Calculated properties

germanium solute at the Σ9 (221)[1-10] coincidence-site-lattice symmetric tilt boundary in bcc molybdenum, one segregated atom for every 0.89 nm² of boundary; r²SCAN (remark: not checked against measurements); solute segregation energy at the fracture surface, lowest-energy site of both surfaces, relative to a substitutional site in bulk Mo (negative means attraction to the surface): -2.12 eV
interfacial V in the Mo(110)/Ti-TiN(111) coincidence interface (Ti-terminated TiN), 1 solute per 0.98 nm², 14:13 surface unit cell match, twist angle 0.8°, TiN strain 0.2% and -2.7%; r²SCAN (remark: not checked against measurements; an idealized interface, with no sites tried inside the TiN); ΔE_seg^s, bulk Mo substitutional site → Mo fracture surface (negative if segregation is favored): -0.07 eV